Relaxed structures from a DFT study of these cases:
- an O vacancy with added S near the interface of amorphous Al2O3 on amorphous InGa3Zn2O8
- an O vacancy near the interface of amorphous Al2O3 on amorphous InGa3Zn2O8

They can include metastable forms and reference structures, such as a clean host or a free molecule. Learned potentials proposed many of the starting structures, and made any amorphous part.

A periodic cell (Al52Ga30In10O157SZn20, charge +5, net moment 1 μB), relaxed in r2SCAN:
270
Lattice="11 0 0 0 11 0 0 0 25.3497" pbc="T T T"
O 7.935 9.39 0.203
Ga 8.315 3.872 0.315
O 5.511 7.065 0.348
O 0.337 9.892 0.339
In 2.524 3.849 0.501
Zn 7.657 0.34 0.677
Zn 3.716 0.61 0.724
Ga 5.544 5.18 0.928
Ga 3.428 7.254 1.031
Ga 9.633 9.075 0.952
O 8.948 5.442 1.109
O 5.948 3.199 1.204
O 3.699 5.393 1.242
O 1.544 7.699 1.248
In 10.994 6.167 1.282
O 3.097 2.233 1.669
O 8.98 2.787 1.676
O 0.454 0.981 1.848
Zn 10.907 2.836 1.776
O 3.338 10.062 1.762
Zn 1.497 9.65 1.963
O 6.287 0.317 2.084
O 9.033 10.548 2.119
O 0.812 4.432 2.297
O 9.848 7.749 2.334
Ga 6.034 2.033 2.596
O 6.05 5.496 2.734
Zn 8.284 6.344 2.745
O 4.007 7.763 2.743
O 7.204 7.988 2.805
Ga 10.332 0.321 3.174
Zn 8.615 3.595 3.35
Ga 2.813 1.924 3.425
Ga 5.664 7.238 3.353
In 7.294 9.97 3.351
Ga 3.903 9.843 3.476
O 0.376 9.757 3.626
O 4.64 2.491 3.814
Zn 4.772 4.52 3.793
O 0.959 6.692 3.845
O 7.226 2.327 3.993
Ga 1.286 4.8 4.033
Ga 10.693 8.008 3.96
O 2.863 0.287 4.17
Zn 2.808 7.107 4.239
O 9.957 1.758 4.291
O 8.664 5.197 4.316
O 5.485 9.767 4.396
O 1.738 2.913 4.492
O 3.134 5.189 4.622
O 8.568 10.566 4.916
O 3.046 8.839 5.002
Zn 1.643 10.19 5.126
O 5.314 7.181 5.155
Ga 8.29 1.405 5.253
Ga 5.491 2.394 5.5
O 5.865 4.211 5.563
O 9.93 7.832 5.598
Zn 10.647 2.901 5.727
O 0.494 4.651 5.749
Ga 4.737 8.805 5.956
In 7.745 4.934 6.221
O 6.647 1.171 6.253
Zn 4.748 5.788 6.287
In 2.424 3.74 6.398
O 8.752 2.796 6.512
O 4.003 2.311 6.633
Zn 10.629 6.173 6.561
In 8.898 9.311 6.577
O 0.513 10.111 6.647
O 4.519 10.402 7.013
O 6.859 8.959 7.113
O 0.877 2.393 7.271
Ga 6.335 10.717 7.4
Zn 1.401 0.542 7.508
O 1.145 6.935 7.492
O 3.578 4.974 7.616
O 9.09 5.68 7.571
O 6.242 5.926 7.615
O 4.114 7.953 7.653
Ga 0.706 8.634 7.778
O 8.488 0.019 7.893
Ga 4.315 1.689 8.315
In 7.832 2.061 8.377
Zn 2.798 6.609 8.462
O 9.908 8.773 8.51
Ga 3.732 9.647 8.582
In 6.022 7.692 8.742
O 2.91 0.617 8.784
O 5.961 0.985 8.781
Ga 5.302 4.688 8.775
Ga 0.11 2.544 8.943
O 6.973 3.851 8.984
O 1.945 9.211 8.985
O 0.022 0.651 9.277
Zn 8.652 4.887 9.26
O 4.337 3.147 9.488
Ga 9.424 10.582 9.504
O 9.461 2.986 9.553
O 5.241 9.468 9.697
O 1.27 3.708 9.775
O 4.655 6.174 9.76
Ga 9.382 7.692 9.983
Zn 1.578 10.905 10.124
O 7.56 7.469 10.213
O 8.107 0.63 10.42
O 9.881 5.999 10.435
Ga 2.878 3.212 10.521
O 2.026 6.689 10.538
Zn 6.16 10.997 10.547
O 9.695 9.276 10.968
In 0.625 5.165 11.189
O 2.607 9.922 11.307
Ga 3.904 6.114 11.416
In 9.129 2.067 11.534
Ga 2.072 8.25 11.525
O 2.577 1.775 11.648
O 7.914 3.988 11.817
O 2.955 4.53 11.874
O 10.675 0.539 12.013
Zn 7.158 6.912 11.957
O 5.337 0.524 12.22
O 10.834 3.14 12.294
O 5.584 5.893 12.287
Zn 3.559 0.025 12.485
O 3.461 7.55 12.577
Ga 10.473 9.791 12.567
Ga 1.07 1.461 12.721
O 0.635 8.309 12.788
S 8.309 4.754 13.044
Zn 3.299 3.062 13.242
O 7.992 1.74 13.324
O 5.154 3.142 13.337
O 0.316 5.468 13.304
O 1.91 0.04 13.639
Ga 6.137 1.47 13.583
Al 5.446 4.819 13.615
O 7.918 7.594 13.711
Al 0.174 3.794 13.954
Al 0.615 7.027 14.047
O 1.604 2.689 14.075
O 7.189 4.734 14.12
O 9.804 10.345 14.238
Al 3.667 7.602 14.31
Ga 6.78 8.914 14.27
O 6.631 10.65 14.454
Ga 9.078 1.089 14.632
O 4.302 5.711 14.758
O 5.42 7.82 14.81
O 2.119 6.791 14.937
O 10.142 2.645 15.032
O 10.351 7.604 15.087
O 3.353 9.234 15.109
Al 8.676 6.997 15.347
Al 2.122 10.534 15.29
O 5.693 1.732 15.468
O 3.34 3.615 15.681
Al 10.127 9.296 15.654
O 0.811 4.31 15.762
Al 2.532 5.253 15.772
Al 1.861 2.666 15.933
O 9.055 5.353 16.001
O 2.43 1.038 16.148
Al 5.374 6.353 16.077
O 8.47 8.746 16.103
Al 6.515 0.324 16.207
O 8.341 0.576 16.219
O 0.709 9.853 16.166
Al 4.866 3.024 16.404
Al 9.955 3.841 16.421
O 7.069 6.762 16.506
O 5.799 4.584 16.59
Al 4.2 9.154 16.696
O 5.88 9.711 16.766
O 8.283 3.176 16.939
Al 7.543 4.805 16.983
O 4.335 7.41 17.147
Al 7.093 8.476 17.127
O 2.631 5.407 17.548
O 3.067 10.134 17.553
Al 8.24 1.6 17.685
O 4.344 2.183 17.839
O 1.642 2.703 17.793
Al 1.274 9.652 17.913
Al 2.887 0.99 18.012
O 6.629 0.984 17.978
O 10.457 3.598 18.176
Al 3.06 6.951 18.342
O 1.655 7.972 18.284
Al 1.334 4.465 18.421
O 0.194 5.847 18.489
O 10.503 9.2 18.457
O 1.158 0.328 18.63
O 9.596 1.01 18.632
Al 0.161 1.935 18.675
O 7.933 5.188 18.653
O 7.129 8.384 18.796
Al 10.994 7.538 19.134
Al 5.338 1.561 19.235
Al 9.684 5.174 19.163
Al 7.607 6.817 19.459
Al 9.662 10.385 19.484
O 9.306 6.977 19.579
O 3.64 0.783 19.692
O 4.828 9.13 19.795
Al 6.495 9.716 19.94
O 3.64 6.703 19.963
O 6.233 2.911 20.174
O 1.941 4.354 20.16
O 6.134 6.265 20.215
O 0.676 1.959 20.346
O 8.181 10.171 20.309
O 6.034 0.432 20.478
Al 1.157 0.192 20.573
O 2.138 9.691 20.571
Al 3.828 10.267 20.736
Al 6.091 4.575 20.807
O 10.008 4.629 20.772
O 0.517 7.378 20.804
O 10.584 10.468 20.93
Al 3.044 5.48 21.03
Al 5.073 7.623 20.98
Al 1.474 3.066 21.364
O 4.425 4.481 21.495
O 6.597 8.651 21.465
Al 6.83 1.687 21.568
Al 1.891 8.17 21.699
Al 0.283 5.79 21.752
O 8.473 2.375 21.989
O 3.708 8.402 21.999
Al 7.913 9.677 22.025
O 7.343 4.869 22.085
Al 9.017 4.219 22.2
O 2.035 6.255 22.214
O 1.232 0.407 22.344
O 2.823 2.42 22.324
O 4.118 10.969 22.448
O 0.621 4.024 22.518
Al 10.826 10.253 22.725
O 7.197 0.145 22.802
O 5.794 2.443 22.842
Al 4.26 3.287 22.768
O 5.252 6.636 22.818
O 9.332 9.082 22.837
O 9.887 5.973 22.858
Al 2.692 0.794 23.122
O 0.981 8.87 23.13
Al 6.688 5.844 23.436
Al 5.544 10.845 23.533
Al 8.872 1.745 23.612
Al 9.393 7.465 23.617
Al 4.341 7.949 23.591
O 10.169 0.573 23.971
O 9.407 3.592 23.983
O 7.696 7.163 24.028
O 5.55 9.175 24.121
Al 0.165 3.959 24.183
O 4.185 3.517 24.491
O 2.99 7.947 24.682
O 2.255 0.516 24.762
Al 5.84 2.6 24.778
O 6.694 4.612 24.762
O 5.222 0.894 24.895
O 7.65 1.964 24.887
Al 1.176 8.378 24.858
O 1.017 5.194 25.047
O 10.403 7.686 25.04
Al 6.714 8.229 25.095
O 0.668 2.598 25.177
Al 0.572 0.746 25.34

A periodic cell (Al52Ga30In10O157SZn20, charge +6), relaxed in r2SCAN:
270
Lattice="11 0 0 0 11 0 0 0 25.3497" pbc="T T T"
O 7.913 9.37 0.198
Ga 8.316 3.849 0.282
O 5.524 7.024 0.359
O 0.349 9.871 0.357
In 2.523 3.802 0.479
Zn 7.583 0.304 0.666
Zn 3.727 0.633 0.756
Ga 5.547 5.141 0.925
Ga 9.615 9.077 0.936
Ga 3.421 7.18 0.994
O 8.895 5.448 1.067
O 5.912 3.174 1.21
O 3.695 5.341 1.224
In 10.946 6.149 1.244
O 1.538 7.668 1.233
O 3.067 2.24 1.745
O 8.986 2.8 1.665
O 0.446 0.996 1.826
Zn 10.915 2.849 1.759
Zn 1.515 9.553 1.966
O 6.267 0.322 2.123
O 3.206 10.374 2.105
O 9.01 10.525 2.129
O 0.727 4.472 2.342
O 9.816 7.734 2.316
Ga 6.019 2.042 2.626
O 6.019 5.49 2.74
Zn 8.222 6.359 2.687
O 3.97 7.789 2.669
O 7.168 8.014 2.833
Ga 10.328 0.328 3.124
Zn 8.613 3.64 3.313
Ga 5.605 7.254 3.289
In 7.271 9.985 3.391
Ga 2.75 1.91 3.492
O 0.342 9.745 3.615
Ga 3.833 10.07 3.75
Zn 4.735 4.517 3.798
O 4.612 2.457 3.877
O 0.953 6.74 3.899
Ga 10.625 7.989 3.943
O 7.231 2.371 3.991
Ga 1.241 4.857 4.063
Zn 2.826 7.144 4.169
O 9.983 1.734 4.273
O 8.665 5.251 4.265
O 1.71 2.987 4.517
O 5.474 9.886 4.505
O 2.741 0.439 4.633
O 3.123 5.226 4.636
O 3.042 8.855 5.021
O 8.52 10.583 4.981
O 5.3 7.218 5.113
Ga 8.315 1.445 5.221
Zn 1.412 9.931 5.19
Ga 5.471 2.431 5.551
O 5.857 4.232 5.594
Zn 10.777 2.835 5.695
O 10.057 7.997 5.665
O 0.488 4.704 5.818
Ga 4.765 8.8 5.993
In 7.783 4.975 6.165
O 6.673 1.262 6.302
Zn 4.793 5.838 6.286
O 8.811 2.85 6.442
In 2.417 3.864 6.435
Zn 10.711 6.29 6.634
Zn 2.529 0.724 6.726
In 8.859 9.325 6.655
O 3.974 2.284 6.751
O 1.077 10.302 6.996
O 4.472 10.466 6.997
O 6.811 9.033 7.135
O 1.076 2.287 7.184
Ga 6.303 10.798 7.402
O 9.066 5.857 7.484
O 3.645 5.012 7.628
O 6.268 6.003 7.62
O 1.205 7.071 7.574
O 4.147 8.022 7.673
O 8.51 0.061 7.94
Ga 0.859 8.775 7.978
In 7.872 2.146 8.285
Ga 4.399 1.824 8.521
Zn 2.847 6.628 8.506
O 9.998 8.884 8.572
Ga 3.809 9.694 8.632
O 6.024 1.044 8.816
Ga 0.239 2.536 8.779
Ga 5.347 4.776 8.806
In 6.062 7.739 8.792
O 3.092 0.587 8.871
O 7.009 3.916 8.963
Zn 8.698 5.011 9.156
O 9.56 3.139 9.294
O 2.14 9.098 9.357
O 4.37 3.271 9.629
Ga 9.395 10.643 9.57
O 10.868 0.889 9.687
O 1.304 3.758 9.699
O 5.296 9.52 9.741
O 4.645 6.262 9.755
Zn 1.575 0.048 9.887
Ga 9.424 7.812 10.088
O 7.597 7.549 10.256
O 9.888 6.079 10.386
O 8.095 0.73 10.497
O 2.008 6.638 10.548
Zn 6.191 0.054 10.602
Ga 2.836 3.289 10.59
O 9.729 9.415 11.037
In 9.387 2.182 11.201
In 0.568 5.179 11.2
Ga 3.852 6.205 11.408
Ga 1.921 8.319 11.354
O 2.485 1.778 11.619
O 1.545 10.135 11.573
O 7.99 3.816 11.914
O 2.943 4.593 11.94
Zn 7.174 6.828 11.951
O 5.117 0.397 12.207
O 10.937 3.237 12.193
O 5.559 5.875 12.224
O 3.46 7.798 12.416
Zn 3.281 10.962 12.387
O 10.299 0.815 12.627
Ga 10.748 9.86 12.565
O 0.57 8.141 12.744
Ga 1.02 1.509 12.755
O 5.086 3.071 13.242
Zn 3.236 3.133 13.307
O 0.161 5.458 13.328
S 8.196 3.673 13.4
Al 5.419 4.757 13.511
Ga 5.881 1.352 13.588
O 7.809 2.104 13.61
O 7.937 7.439 13.677
O 1.863 0.131 13.751
Al 0.123 3.811 13.96
O 1.567 2.735 14.077
O 7.121 4.509 14.088
Al 0.579 6.981 14.059
Al 3.674 7.669 14.179
Ga 6.898 8.874 14.25
O 9.85 10.12 14.245
O 6.752 10.66 14.303
Ga 9.298 0.935 14.486
O 4.334 5.678 14.66
O 5.433 7.833 14.718
O 2.163 6.766 14.821
O 3.35 9.25 15.044
O 10.226 2.552 15.069
O 10.384 7.492 15.215
Al 8.684 6.896 15.291
O 5.563 1.626 15.443
Al 2.131 10.541 15.367
O 3.314 3.612 15.655
Al 2.519 5.26 15.742
Al 10.145 9.187 15.713
O 0.791 4.33 15.772
Al 1.81 2.68 15.94
O 9.015 5.262 15.951
Al 5.362 6.319 15.992
O 8.404 8.696 15.997
Al 6.572 0.296 16.12
O 8.389 0.569 16.088
O 2.413 1.069 16.182
O 0.717 9.82 16.188
Al 4.828 2.994 16.39
Al 9.936 3.786 16.422
O 7.051 6.699 16.453
O 5.766 4.541 16.564
Al 4.217 9.138 16.613
O 5.901 9.689 16.649
O 8.257 3.128 16.9
Al 7.51 4.752 16.958
O 4.349 7.399 17.084
Al 7.058 8.414 17.066
O 2.639 5.413 17.517
O 3.071 10.116 17.476
Al 8.277 1.536 17.596
O 4.349 2.175 17.845
O 1.627 2.718 17.804
O 6.66 0.934 17.901
Al 1.287 9.627 17.918
Al 2.899 0.978 18.011
O 10.413 3.56 18.175
Al 3.092 6.948 18.315
O 1.669 7.949 18.29
Al 1.354 4.465 18.408
O 10.495 9.16 18.419
O 0.19 5.812 18.475
O 1.177 0.308 18.63
O 9.61 0.958 18.585
O 7.922 5.152 18.621
Al 0.156 1.919 18.67
O 7.112 8.347 18.738
Al 9.675 5.13 19.141
Al 10.99 7.5 19.112
Al 5.372 1.524 19.197
Al 7.602 6.783 19.414
O 9.299 6.943 19.544
Al 9.666 10.348 19.457
O 3.67 0.737 19.668
O 4.827 9.102 19.763
O 3.658 6.674 19.94
Al 6.5 9.678 19.902
O 1.95 4.339 20.149
O 6.238 2.878 20.163
O 6.144 6.238 20.205
O 0.666 1.935 20.346
O 8.19 10.105 20.279
O 6.071 0.401 20.439
Al 1.153 0.173 20.57
O 2.132 9.671 20.555
Al 3.829 10.229 20.721
Al 6.094 4.545 20.786
O 10.001 4.61 20.764
O 0.499 7.359 20.79
Al 5.075 7.597 20.949
O 10.581 10.444 20.912
Al 3.054 5.462 21.019
Al 1.479 3.05 21.345
O 6.585 8.627 21.443
Al 6.834 1.658 21.546
O 4.43 4.452 21.49
Al 0.278 5.768 21.734
Al 1.88 8.147 21.675
O 8.473 2.343 21.985
O 3.704 8.389 21.968
Al 7.908 9.644 21.998
O 7.335 4.832 22.079
Al 9.01 4.185 22.186
O 2.037 6.247 22.192
O 1.229 0.369 22.349
O 2.818 2.381 22.305
O 4.123 10.944 22.44
O 0.637 4.012 22.503
Al 4.259 3.24 22.747
Al 10.816 10.224 22.709
O 7.205 0.113 22.79
O 5.787 2.384 22.838
O 5.236 6.613 22.815
O 9.324 9.055 22.823
O 9.895 5.943 22.861
Al 2.692 0.761 23.119
O 0.974 8.841 23.119
Al 6.673 5.811 23.42
Al 5.548 10.825 23.524
Al 8.864 1.702 23.606
Al 9.383 7.437 23.598
Al 4.329 7.941 23.558
O 10.172 0.541 23.974
O 9.413 3.559 23.973
O 7.686 7.131 24.01
O 5.541 9.149 24.113
Al 0.169 3.941 24.161
O 4.169 3.447 24.479
O 6.673 4.565 24.745
O 2.994 7.951 24.68
O 2.284 0.483 24.778
Al 5.838 2.569 24.771
Al 1.165 8.359 24.842
O 5.242 0.845 24.922
O 7.646 1.941 24.888
O 10.387 7.68 25.03
O 1.012 5.168 25.053
Al 6.706 8.196 25.073
O 0.695 2.58 25.156
Al 0.583 0.723 25.332

A periodic cell (Al52Ga30In10O157SZn20, charge +6), relaxed in HSE06:
270
Lattice="11 0 0 0 11 0 0 0 25.3497" pbc="T T T"
O 7.879 9.342 0.199
Ga 8.293 3.847 0.262
O 5.487 7.029 0.331
O 0.299 9.852 0.333
In 2.504 3.795 0.476
Zn 7.573 0.287 0.658
Zn 3.688 0.614 0.745
Ga 5.515 5.145 0.918
Ga 9.583 9.043 0.927
Ga 3.386 7.188 0.993
O 8.879 5.43 1.057
O 5.916 3.17 1.211
O 3.665 5.349 1.18
In 10.926 6.117 1.219
O 1.498 7.651 1.212
O 9.005 2.792 1.611
O 3.036 2.227 1.726
Zn 10.927 2.821 1.726
O 0.414 0.958 1.812
Zn 1.484 9.566 1.924
O 6.277 0.31 2.134
O 3.213 10.299 2.055
O 8.998 10.495 2.107
O 0.722 4.448 2.335
O 9.811 7.696 2.295
Ga 6.058 2.035 2.624
O 5.978 5.486 2.731
Zn 8.204 6.326 2.689
O 3.953 7.764 2.681
O 7.16 7.977 2.868
Ga 10.296 0.298 3.125
Zn 8.665 3.592 3.285
Ga 5.59 7.238 3.321
In 7.265 9.954 3.376
Ga 2.785 1.886 3.474
O 0.334 9.714 3.585
Ga 3.848 9.943 3.686
Zn 4.775 4.484 3.848
O 4.634 2.429 3.862
O 0.974 6.692 3.896
Ga 10.652 7.943 3.899
O 7.288 2.364 3.952
Ga 1.256 4.797 4.056
Zn 2.845 7.081 4.226
O 9.99 1.706 4.29
O 8.644 5.197 4.252
O 2.797 0.374 4.548
O 1.752 2.934 4.523
O 5.469 9.76 4.472
O 3.13 5.16 4.669
O 8.569 10.533 4.908
O 3.065 8.808 5.036
O 5.23 7.133 5.133
Zn 1.437 9.881 5.123
Ga 8.3 1.389 5.213
Ga 5.438 2.342 5.556
O 5.852 4.13 5.629
O 10.064 7.959 5.611
Zn 10.818 2.756 5.732
O 0.498 4.64 5.792
Ga 4.784 8.747 6.018
O 6.605 1.074 6.086
In 7.806 4.846 6.141
Zn 4.811 5.76 6.356
O 8.773 2.736 6.5
In 2.435 3.864 6.46
Zn 2.612 0.68 6.568
Zn 10.727 6.256 6.571
In 8.843 9.245 6.575
O 3.968 2.194 6.796
O 1.235 10.281 6.936
O 6.777 8.945 7.026
O 4.463 10.418 7.068
O 1.165 2.308 7.2
Ga 6.382 10.749 7.344
O 9.107 5.732 7.404
O 1.243 7.069 7.443
O 6.315 5.854 7.617
O 3.643 4.985 7.717
O 4.215 7.923 7.755
O 8.468 10.922 7.837
Ga 0.894 8.761 7.896
In 8.048 2.115 8.434
Ga 4.469 1.719 8.54
Zn 2.784 6.588 8.503
O 10.058 8.832 8.503
O 6.158 1.045 8.702
In 6.176 7.642 8.733
Ga 3.898 9.605 8.694
Ga 0.383 2.429 8.848
Ga 5.501 4.671 8.884
Zn 8.933 4.956 9.129
O 0.067 0.643 9.243
O 7.193 3.895 9.159
O 2.148 9.014 9.308
O 3.412 0.467 9.358
O 9.748 3.066 9.409
Ga 9.561 10.572 9.417
O 4.498 3.192 9.618
O 5.481 9.441 9.693
O 1.497 3.495 9.899
Zn 1.596 10.883 9.942
O 5.119 6.087 10.045
O 7.731 7.316 10.126
Ga 9.516 7.791 10.114
O 10.159 6.099 10.233
O 8.343 0.799 10.251
Zn 6.59 10.934 10.388
O 2.262 6.561 10.5
Ga 3.078 3.185 10.753
O 9.763 9.429 10.985
In 0.681 5.094 11.159
Zn 6.921 6.041 11.307
Ga 2.107 8.316 11.331
In 9.453 2.082 11.447
Zn 3.969 0.042 11.483
Ga 3.952 6.144 11.562
O 2.327 10.151 11.56
O 5.706 0.25 12.049
O 10.99 0.713 11.993
O 3.116 1.812 12.031
O 3.129 4.514 12.038
O 10.731 3.438 12.194
O 7.76 4.52 12.382
O 0.598 8.239 12.508
O 5.503 6.019 12.572
O 3.34 7.646 12.571
Ga 10.806 9.961 12.632
Ga 1.551 1.164 12.867
O 8.213 1.477 13.081
O 5.871 3.106 13.112
O 0.444 5.487 13.256
Ga 6.367 1.21 13.437
Zn 3.697 3.332 13.482
S 7.216 3.823 13.589
Al 0.251 3.795 13.855
Al 0.621 7.087 13.855
O 7.655 7.311 13.905
O 1.347 10.691 13.896
O 1.627 2.637 14.007
Ga 6.869 8.977 14.002
Al 5.927 6.436 14.18
O 9.715 10.29 14.177
Al 3.544 7.805 14.329
O 5.333 8.124 14.318
O 6.805 10.653 14.451
Ga 9.177 1.079 14.577
O 6.696 4.859 14.619
O 2.021 6.938 14.889
O 10.336 7.672 14.871
O 10.148 2.717 14.961
O 4.255 6.098 15.136
O 5.663 1.677 15.34
Al 8.779 6.973 15.255
O 3.295 9.299 15.282
O 3.447 3.634 15.491
Al 1.965 10.48 15.488
Al 10.044 9.288 15.608
O 0.949 4.369 15.667
Al 2.506 5.397 15.655
Al 1.86 2.737 15.85
O 8.988 5.406 15.999
Al 6.546 0.333 16.174
O 8.385 0.618 16.182
O 2.297 1.077 16.161
O 8.461 8.555 16.165
Al 9.77 3.822 16.33
O 0.538 9.82 16.333
Al 4.868 2.903 16.393
O 6.619 6.667 16.474
O 8.095 3.187 16.727
O 5.852 9.732 16.713
Al 4.918 6.039 16.787
Al 4.149 9.267 16.838
Al 7.37 4.823 16.863
O 5.597 4.416 17.02
Al 6.941 8.362 17.037
O 4.304 7.598 17.418
O 2.846 5.509 17.489
Al 8.214 1.675 17.627
O 2.915 10.183 17.622
O 4.246 2.074 17.785
O 1.594 2.822 17.78
O 6.594 1.06 17.898
Al 2.772 1.009 18.038
Al 1.132 9.676 18.048
O 10.206 3.517 18.052
O 1.532 7.971 18.315
Al 1.561 4.516 18.435
O 7.888 5.153 18.535
O 0.281 5.728 18.527
Al 2.979 7.096 18.468
O 1.051 0.407 18.647
O 10.45 9.204 18.63
O 9.5 1.045 18.655
Al 0.06 2.01 18.666
O 7.049 8.321 18.726
Al 9.667 5.074 19.063
Al 10.925 7.494 19.147
Al 5.28 1.538 19.201
Al 7.571 6.75 19.358
O 9.281 6.877 19.449
Al 9.583 10.442 19.515
O 3.563 0.799 19.717
O 4.749 9.132 19.78
Al 6.439 9.661 19.896
O 3.594 6.7 20.028
O 6.145 2.883 20.174
O 2.051 4.345 20.173
O 6.098 6.23 20.169
O 0.62 2.028 20.335
O 8.113 10.098 20.286
O 6.005 0.403 20.408
O 2.029 9.711 20.539
Al 1.068 0.253 20.587
O 9.948 4.604 20.726
Al 3.745 10.261 20.732
Al 6.046 4.551 20.788
O 0.437 7.359 20.816
Al 5.038 7.614 20.976
O 10.472 10.596 20.977
Al 3.043 5.493 21.135
Al 1.483 3.079 21.347
O 6.524 8.631 21.44
Al 6.778 1.648 21.53
O 4.418 4.476 21.566
Al 0.216 5.772 21.73
Al 1.808 8.175 21.692
O 8.41 2.354 21.968
O 3.63 8.433 21.972
Al 7.853 9.642 21.996
O 7.281 4.844 22.073
Al 8.959 4.197 22.158
O 1.965 6.279 22.234
O 2.785 2.404 22.338
O 1.188 0.413 22.356
O 4.073 10.964 22.444
O 0.609 4.04 22.478
Al 10.758 10.261 22.726
O 7.154 0.114 22.768
O 5.751 2.351 22.848
Al 4.245 3.223 22.772
O 9.821 5.941 22.829
O 5.181 6.658 22.787
O 9.274 9.057 22.813
Al 2.65 0.775 23.131
O 0.919 8.878 23.119
Al 6.61 5.824 23.411
Al 5.508 10.85 23.512
Al 8.822 1.719 23.583
Al 9.334 7.438 23.581
Al 4.276 7.984 23.555
O 9.387 3.554 23.942
O 10.118 0.55 23.977
O 7.635 7.139 23.98
Al 0.145 3.91 24.137
O 5.503 9.171 24.099
O 4.152 3.428 24.496
O 6.637 4.58 24.738
O 2.954 7.97 24.682
O 2.242 0.457 24.776
Al 5.815 2.554 24.787
Al 1.12 8.356 24.831
O 5.218 0.838 24.933
O 7.618 1.938 24.874
O 0.979 5.125 25.046
O 10.354 7.657 25.004
Al 6.662 8.199 25.048
O 0.679 2.555 25.127
Al 0.542 0.706 25.322
